NaSr5GeSe5 (P2) by DFT (r2SCAN) -> ΔHf -1.98 eV per atom
SrV2F12 (C2/c) by r2SCAN+U+rVV10 -> total magnetic moment per atom 0.00 μB/atom
Ca5Si3 (P63/mcm), (0001) facet by DFT (r2SCAN) -> work function 2.74 eV
Nb6As2S7 (P-62m) by B3LYP -> volume 18.9 Å^3/atom